{"compound": "CuAu-ordered GaAlN2", "method": "MACE-MPA-0 (machine-learned potential)", "stiffness matrix element C44 [GPa]": 156.5}
{"compound": "HfSi3C4", "space_group": "P3m1", "method": "PET-OMat-S (machine-learned potential)", "stiffness matrix element C44 [GPa]": 13.45, "Poisson's ratio (Voigt–Reuss–Hill average)": 0.346}
{"compound": "Ga2InN3", "space_group": "P-3m1", "method": "PET-MAD-S 1.6 (machine-learned potential)", "stiffness matrix element C44 [GPa]": 112.7, "Poisson's ratio (Voigt–Reuss–Hill average)": 0.276, "v_L (polycrystal) [km/s]": 6.963, "polycrystalline shear wave velocity [km/s]": 3.872, "elastic Debye temperature θ_D [K]": 587.2}
{"compound": "Ca3Ag3P2As", "space_group": "P-6", "method": "PET-OMat-S (machine-learned potential)", "stiffness matrix element C44 [GPa]": 39.66, "Poisson's ratio (Voigt–Reuss–Hill average)": 0.250, "v_L (polycrystal) [km/s]": 4.711, "polycrystalline shear wave velocity [km/s]": 2.719, "elastic Debye temperature θ_D [K]": 327.1}
{"compound": "SrAgSeH", "space_group": "P4/nmm", "method": "PET-MAD-S 1.6 (machine-learned potential)", "stiffness matrix element C44 [GPa]": 26.04, "Poisson's ratio (Voigt–Reuss–Hill average)": 0.277, "v_L (polycrystal) [km/s]": 3.747, "polycrystalline shear wave velocity [km/s]": 2.080, "elastic Debye temperature θ_D [K]": 254.3}
{"compound": "CoNi2Fe", "space_group": "I-4m2", "method": "PET-OMat-S (machine-learned potential)", "stiffness matrix element C44 [GPa]": 135.4, "Poisson's ratio (Voigt–Reuss–Hill average)": 0.294, "v_L (polycrystal) [km/s]": 5.791, "polycrystalline shear wave velocity [km/s]": 3.129, "elastic Debye temperature θ_D [K]": 467.2}
{"compound": "TiCrCN", "space_group": "P4/mmm", "method": "MACE-MPA-0 (machine-learned potential)", "remark": "not the ground state", "stiffness matrix element C44 [GPa]": 101.2, "Poisson's ratio (Voigt–Reuss–Hill average)": 0.260, "v_L (polycrystal) [km/s]": 7.837, "polycrystalline shear wave velocity [km/s]": 4.462, "elastic Debye temperature θ_D [K]": 711.5}
{"compound": "Hg5S4Se", "space_group": "R3m", "method": "PET-MAD-S 1.6 (machine-learned potential)", "stiffness matrix element C44 [GPa]": 10.49, "Poisson's ratio (Voigt–Reuss–Hill average)": 0.389, "v_L (polycrystal) [km/s]": 3.029, "polycrystalline shear wave velocity [km/s]": 1.290, "elastic Debye temperature θ_D [K]": 145.0}
{"compound": "yttrium aluminum nitride (Y2AlN3)", "space_group": "I4/mmm", "method": "PET-OMat-S (machine-learned potential)", "stiffness matrix element C44 [GPa]": 121.1}
{"compound": "indium gallium selenide (InGaSe2)", "space_group": "R3m", "method": "SevenNet-l3i5+D3(BJ) (machine-learned potential)", "stiffness matrix element C44 [GPa]": 7.05, "Poisson's ratio (Voigt–Reuss–Hill average)": 0.312}
{"compound": "Ga4AlP2Sb3", "space_group": "R3m", "method": "PET-OMat-S (machine-learned potential)", "stiffness matrix element C44 [GPa]": 28.53, "Poisson's ratio (Voigt–Reuss–Hill average)": 0.252, "theoretical Vickers hardness (H_v, empirical model) [GPa]": 4.743, "v_L (polycrystal) [km/s]": 4.530, "polycrystalline shear wave velocity [km/s]": 2.608, "elastic Debye temperature θ_D [K]": 289.7}
{"compound": "gamma TiAl", "method": "EAM (force field)", "stiffness matrix element C44 [GPa]": 27.45, "Poisson's ratio (Voigt–Reuss–Hill average)": 0.355, "v_L (polycrystal) [km/s]": 5.290, "polycrystalline shear wave velocity [km/s]": 2.511, "elastic Debye temperature θ_D [K]": 324.6, "experiment": "TiAl (γ, P4/mmm): Poisson's ratio = 0.238"}
{"compound": "Sc2InN3", "space_group": "I4/mmm", "method": "PET-MAD-S 1.6 (machine-learned potential)", "stiffness matrix element C44 [GPa]": 141.1}
{"compound": "strontium germanide (SrGe2)", "space_group": "I4/mmm", "method": "PBE", "stiffness matrix element C44 [GPa]": -11.92}
{"compound": "indium gallium aluminum oxide (In2GaAlO6)", "space_group": "R3", "method": "SevenNet-0 (machine-learned potential)", "stiffness matrix element C44 [GPa]": 57.51, "Poisson's ratio (Voigt–Reuss–Hill average)": 0.310, "v_L (polycrystal) [km/s]": 6.237, "polycrystalline shear wave velocity [km/s]": 3.272, "elastic Debye temperature θ_D [K]": 488.9}
{"compound": "HgSnSTe", "space_group": "P4/mmm", "method": "PET-OMat-S (machine-learned potential)", "stiffness matrix element C44 [GPa]": 15.99, "Poisson's ratio (Voigt–Reuss–Hill average)": 0.316, "v_L (polycrystal) [km/s]": 3.110, "polycrystalline shear wave velocity [km/s]": 1.612, "elastic Debye temperature θ_D [K]": 177.6}
{"compound": "scandium gallium aluminum nitride (ScGaAl2N4)", "space_group": "P3m1", "method": "MACE-MPA-0 (machine-learned potential)", "stiffness matrix element C44 [GPa]": 48.30, "Poisson's ratio (Voigt–Reuss–Hill average)": 0.306, "v_L (polycrystal) [km/s]": 8.079, "polycrystalline shear wave velocity [km/s]": 4.267, "elastic Debye temperature θ_D [K]": 623.8}
{"compound": "TiZn2", "space_group": "Fd-3m", "method": "r2SCAN", "stiffness matrix element C44 [GPa]": 81.34, "largest atomic spin magnetic moment [μB]": 1.047, "Poisson's ratio (Voigt–Reuss–Hill average)": 0.228, "v_L (polycrystal) [km/s]": 5.787, "polycrystalline shear wave velocity [km/s]": 3.437, "elastic Debye temperature θ_D [K]": 461.8}
{"compound": "rocksalt ZrAs", "method": "PBE", "stiffness matrix element C44 [GPa]": 32.64}
{"compound": "Mo2Si5C7", "space_group": "R3m", "method": "PET-OMAD-S (machine-learned potential)", "stiffness matrix element C44 [GPa]": 66.88, "Poisson's ratio (Voigt–Reuss–Hill average)": 0.296, "v_L (polycrystal) [km/s]": 8.857, "polycrystalline shear wave velocity [km/s]": 4.768, "elastic Debye temperature θ_D [K]": 713.5}
{"compound": "zirconium germanide (ZrGe)", "space_group": "Fm-3m", "method": "LDA", "stiffness matrix element C44 [GPa]": 25.68, "Poisson's ratio (Voigt–Reuss–Hill average)": 0.314, "v_L (polycrystal) [km/s]": 5.308, "polycrystalline shear wave velocity [km/s]": 2.762, "elastic Debye temperature θ_D [K]": 343.2}
{"compound": "KGeAsCl2", "space_group": "P-6m2", "method": "PET-OMat-S (machine-learned potential)", "stiffness matrix element C44 [GPa]": 4.88}
{"compound": "FeCo6Pt7", "space_group": "P4/mmm", "method": "MACE-MPA-0 (machine-learned potential)", "stiffness matrix element C44 [GPa]": 133.4, "Poisson's ratio (Voigt–Reuss–Hill average)": 0.298, "v_L (polycrystal) [km/s]": 4.940, "polycrystalline shear wave velocity [km/s]": 2.648, "elastic Debye temperature θ_D [K]": 368.7}
{"compound": "Sn3Pb6Si", "space_group": "R3m", "method": "PET-OMAD-S (machine-learned potential)", "stiffness matrix element C44 [GPa]": 11.38}
{"compound": "Nb2MoWFe8 intermetallic", "space_group": "P3m1", "method": "PET-OMat-S (machine-learned potential)", "stiffness matrix element C44 [GPa]": 79.28}
{"compound": "Na2SeO", "space_group": "P31m", "method": "MACE-MPA-0 (machine-learned potential)", "stiffness matrix element C44 [GPa]": 2.66}
{"compound": "FePtPd6 intermetallic", "space_group": "P4/mmm", "method": "EAM (force field)", "stiffness matrix element C44 [GPa]": 86.28}
{"compound": "potassium phosphide (K3P)", "space_group": "P63/mmc", "method": "LDA", "stiffness matrix element C44 [GPa]": 6.03, "Poisson's ratio (Voigt–Reuss–Hill average)": 0.296, "v_L (polycrystal) [km/s]": 3.854, "polycrystalline shear wave velocity [km/s]": 2.074, "elastic Debye temperature θ_D [K]": 216.7}
{"compound": "GaBAsSb", "space_group": "P3m1", "method": "SevenNet-l3i5 (machine-learned potential)", "remark": "doubtful: the cell is unstable against strain in DFT", "stiffness matrix element C44 [GPa]": 12.55}
{"compound": "face-centered cubic Ru", "method": "rev-vdW-DF2", "stiffness matrix element C44 [GPa]": 248.1, "Poisson's ratio (Voigt–Reuss–Hill average)": 0.259, "v_L (polycrystal) [km/s]": 6.828, "polycrystalline shear wave velocity [km/s]": 3.896, "elastic Debye temperature θ_D [K]": 540.5, "experiment": "Ru (hcp, P63/mmc): Poisson's ratio = 0.25, longitudinal speed of sound = 6530 m/s (293 K), transverse speed of sound = 3740 m/s; Ru (hexagonal, P63/mmc): Debye temperature = 600 K (approximate)"}
{"compound": "Ti2W2NiCu3", "space_group": "I4mm", "method": "EAM (force field)", "remark": "doubtful: it relaxed to a cell whose proportions differ from the given one's by over 8%", "stiffness matrix element C44 [GPa]": 93.91}
{"compound": "antifluorite Li2S", "space_group": "Fm-3m", "method": "PBE+D4", "stiffness matrix element C44 [GPa]": 36.05, "Poisson's ratio (Voigt–Reuss–Hill average)": 0.182, "v_L (polycrystal) [km/s]": 7.296, "polycrystalline shear wave velocity [km/s]": 4.549, "elastic Debye temperature θ_D [K]": 606.0}